Calculated properties

Within hybrid DFT (HSE06), a hydrogen–germanium defect pair (H$_\text{i}$–Ge$_\text{Al}$) in w-AlN (charge -1, spin 1/2, about Cs symmetry, nucleus: Al with 4 N at 1.87 to 1.90 Å, 6.23 Å from the atom with the most spin, mean of 2 alike) (remark: this charge is never the stable one; rough, as it's sensitive to the k-mesh; the isotropic part lacks core polarization) is found to have an isotropic hyperfine parameter a for ²⁷Al of 7.44 MHz and a ²⁷Al anisotropic hyperfine constant b (A∥ = a + 2b) of 0.14 MHz.
Within hybrid DFT (HSE06), a tantalum–scandium defect pair (Ta$_\text{Hf}$–Sc$_\text{Hf}$) in ordered Hf$_{0.5}$Zr$_{0.5}$O$_2$ (space group Pc, no. 7) (polar orthorhombic phase, Hf and Zr in alternate (001) planes, charge +1, spin 1/2, about C1 symmetry, nucleus: O with 2 Hf at 2.04 to 2.22 Å and 1 Zr at 2.15 Å, 2.56 Å from the atom with the most spin) is found to have a p-projected spin magnetization within the atom's PAW sphere of 0.088 electrons.
Within DFT (r2SCAN), a phosphorus–arsenic defect pair (P$_\text{N}$–As$_\text{N}$) in alpha-GaN (lowest-energy configuration for each charge state) (remark: not checked against measurements) is found to have a lowest of the three principal elastic dipole components, charge +2, Fermi level pinned to the VBM (positive = lattice dilation) of 21.4 eV, a middle eigenvalue of the elastic dipole tensor, charge state +2, E$_F$ at the valence band maximum (positive for lattice expansion) of 42.5 eV and a most positive principal value of the elastic dipole tensor for charge state +2, Fermi level pinned at the VBM (positive for an expansive defect) of 46.4 eV.
Br migration by the interstitial mechanism in Ti5Si3 (space group P63/mcm) (at the highest saddle for diffusion in three dimensions, Br next to 2 Si and 6 Ti, host Si displaced off the lattice sites) was studied in DFT (r2SCAN), where its minimum Br-Si distance equals 2.32 Å, its minimum Br-Ti distance equals 2.35 Å and its distance from Br to the nearest ideal Si lattice site (vacant) equals 1.05 Å.
The reaction O-H* + O-Ta(NtBu)(NEt2)2* → (O)2Ta(NtBu)(NEt2)* + HNEt2 (later ligand exchange; following O-H* + Ta(NtBu)(NEt2)3 → O-Ta(NtBu)(NEt2)2* + HNEt2; the grafted Ta is bonded to one O and one OH of the surface) on La$_2$O$_3$ (0001) (hexagonal, hydroxylated, 10.0 OH/nm²) (1.20 nm² surface cell) was studied in rev-vdW-DF2//r2SCAN+rVV10 (remark: r2SCAN+rVV10 missed its lab check on barriers; may be largely strain; other bonds change too), where its activation barrier equals 0.39 eV and its backward barrier from the adsorbed products equals 0.25 eV.
An O atom (bonded to 1 In, 1 Ga and 2 Zn; 3.12 Å from the defect) at an O vacancy holding one H (charge -1; as H on metal; the missing O was bonded to 2 In and 2 Zn; nearest metals In at 2.2 Å, In at 2.3 Å, Zn at 2.4 Å, Ga at 2.9 Å and Zn at 3.0 Å) in amorphous indium gallium zinc oxide with an atomic ratio of In:Ga:Zn = 2:1:3 was studied in LAK on r2SCAN geometries (remark: such values missed their lab check; a learned potential made the glass; it may ionize in a larger cell; metals trap two of the electrons, and in HSE06 such forms are almost never as stable as charge +1), where its C_Q(¹⁷O) equals 2.97 MHz.
An H atom (neighbours Ga at 1.61 Å (which has 3 O), Ga at 1.79 Å (4 O); nearest O at 2.48 and 2.49 Å) at an O vacancy with one H 3.1 Å away (charge 0; as H on metal; the missing O was bonded to 2 Ga and 1 Zn; the metals nearest to the vacant site are In at 1.9 Å, Zn at 2.2 Å, Ga at 2.7 Å, In at 3.0 Å and Ga at 3.1 Å) in amorphous indium gallium zinc oxide with an atomic ratio of In:Ga:Zn = 1:1:2 was studied in LAK on r2SCAN geometries (remark: not checked against measurements; a learned potential made the glass; it may ionize in a larger cell; this form is never the stable one in HSE06), where its ¹H Fermi contact hyperfine coupling equals 4.2 MHz, its ¹H A-tensor principal value (smallest by absolute value) equals 3.1 MHz, its ¹H hyperfine coupling tensor principal component (intermediate in magnitude) equals 3.3 MHz and its A$_{max}$(¹H) (hyperfine principal value of largest magnitude) equals 6.1 MHz.
A Cl atom (bonded to Ta; Cl-Ta 2.34 Å; one of 4 alike) of intact adsorbed TaCl5 on H:Si$_{0.5}$Ge$_{0.5}$(100)-(2×1) with both atoms of every dimer singly H-terminated (θ = 0.82 nm⁻²) was studied in r2SCAN ΔSCF on r2SCAN+rVV10 geometries (remark: its lab check passed, but had no case like this; one random arrangement of the alloy), where its BE(Cl 2p3/2) relative to E$_{vac}$ of the surface prior to adsorption (single-line experimental calibration) equals 203.64 eV.
CH$_3$CH$_2$OH(ads) → CH$_3$CHOH(ads) + H(ads) on Ir(111) at a PF$_3$ precoverage of 2.9 nm⁻² (surface cell area 1.03 nm²) was studied in harmonic transition-state theory on rev-vdW-DF2 (remark: this method missed its lab check on clean surfaces' barriers; any barrier to entering the layer is left out), where its log10(s$_r$) at 300 °C, with s$_r$ the reactive sticking coefficient without blocking by the layer equals -1.6.
Ca on Ga's site with added H near the interface of Al2O3 on GaN(0001) (3.3 Å into the GaN from interface 1, the Ga face, (0001), of GaN against Al2O3) was studied in HISS (remark: one site in one model; not checked against measurements), where its hydrogen binding energy (positive when bound, relative to the free atom) for a charge-conserving reaction at q = +1 equals 3.30 eV and its E$_b$ vs. free H atom (E$_F$ = E$_V$ of GaN, positive when bound) equals 4.23 eV.
Within r2SCAN+rVV10, the reaction N2H4 → NHNH2* + H* (dissociative adsorption) on bare Cu(110) (1.08 nm² cell) (remark: not checked against measurements) is found to have an E$_{ads}$ before reaction (negative = bound) of -1.50 eV, an energy of reaction, from isolated reactants to product of -1.02 eV and a reaction energy at the most stable site found, from separated reactants to product of -1.29 eV.
One bromine atom captured by a single vacancy in W (space group Pm-3n, no. 223) (ground-state W vacancy site, 10 W around Br, vacancy formation counted, Br delivered from HBr with H$_2$ by-product) was studied in DFT (r2SCAN) (remark: not checked against measurements), where its heat of solution without zero-point correction equals 5.68 eV and its solution energy E$_{sol}$ including zero-point energy equals 5.69 eV.
Within hybrid DFT (HSE06), a barium dopant on an aluminum site (Ba$_\text{Al}$) in MgAl$_2$O$_4$ spinel (remark: a lower state may be missing; not checked against measurements) is found to have a zero-phonon line for electron capture in charge state 0 of 5.59 eV, a Franck-Condon shift d$_{FC}$ for capture of an electron by a center of charge 0 of 1.13 eV, a mean energy of the phonons coupled to electron capture by a center of charge 0 of 73 meV, a lower-bound estimate of the Huang–Rhys parameter S for electron trapping in charge state 0 of 15.5, a classical nonradiative multiphonon (NMP) barrier for electron capture in charge state 0 of 4.41 eV and a PL peak position for radiative electron capture by the 0 charge state of 4.46 eV.
A niobium dopant on a gallium site (Nb$_\text{Ga}$) in β-Ga$_2$O$_3$ (gallium site having 6 oxygen neighbours, mean distance 2.00 Å, excess of spin-up over spin-down worth 0 μB at charge +2 and 1 μB at charge +1) was studied in DFT (r2SCAN) (remark: from an extrapolated curve; such barriers missed their lab check, and real ones can be far lower), where its classical electron capture barrier at charge +2 from the configuration coordinate diagram equals 0.02 eV and its Marcus-theory energy barrier to electron capture, initial charge +2 equals 0.02 eV.
The band of the O-H stretch of hydrogen-bonded OH2 bonded to La (one mode per cell) at the reacting site after the step La-O-H* + Hf(NMe2)4 → La-O-Hf(NMe2)3* + HNMe2 (earlier: LaCp3 binds at O-H and loses Cp as CpH, then H2O replaces the grafted group's Cp with OH, releasing CpH (twice)) on α-cristobalite SiO$_2$(101) surface with 4.9 single silanol groups per nm² (cell area 1.6 nm²) was studied in r2SCAN+rVV10 (remark: other bonds also changed, which the equation doesn't show; the product may have lower forms), where its average length of the bonds undergoing the stretching vibration equals 0.995 Å, its axial component of the bond's Cartesian interatomic force constant equals 35.7 eV/Å² and its H···O hydrogen-bond length equals 1.72 Å.
Within DFT-PBEsol, a random distribution of Cl on the Al sublattice of CuAl$_2$ (space group I4/mcm, no. 140) (Al-site fraction 18%, overall site fraction 11.9/100) (remark: the lattice partly rebuilt itself on relaxing; a cell changed shape, which a film might not allow) is found to have a minimum Cl–Cl nearest-neighbor distance of 2.90 Å, a d$_{min}$(Cl–Cu) of 2.17 Å, a d$_{min}$(Cl–Al) of 2.23 Å, a minimum Cu–Cu nearest-neighbor distance of 2.35 Å, a d$_{min}$(Cu–Al) of 2.37 Å and a minimum Al–Al nearest-neighbor distance of 2.52 Å.